LaPd2PtAuAg (space group Cm); DFT (r2SCAN); mean atomic volume: 18.9 Å³/atom